DFT results

Task: estimate the HSE12 result for FeNi7B4 in Cmm2 (+3% shear strain between [001] and [010]) (remark: doubtful).
Answer: energy relative to the unstrained cell 2.668 meV/atom and shear stress 3.216 GPa

Task: estimate the DFT-r2SCAN result for Pb2Ag2Bi2Se3S3 in Pm.
Answer: formation energy -0.4 eV/atom

Q: What does PET-OMat-S (machine-learned potential) give for CeAuOS in Cmme?
A: The volume is 19 Å³/atom.

Task: estimate the SCAN+rVV10 result for NaIn3Sb2Te2 in P-4m2 (on the lattice of AgIn3Sb2Te2).
Answer: computed band gap 0.5 eV

Q: What does r2SCAN+D3(BJ) give for C7H7Cl2CuN7 in P-1?
A: The magnetic moment is 0.0 μB/atom.

Task: estimate the TASK result for NaAgTe in Cmme.
Answer: hole mass (harmonic mean over directions) 0.868 m_e

Task: estimate the optB86b-vdW result for Ni7Al in Fm-3m.
Answer: volume 11 Å³/atom

Q: What does PET-OMat-S (machine-learned potential) give for Mg2GdNi9 in R-3m?
A: The volume is 13 Å³/atom.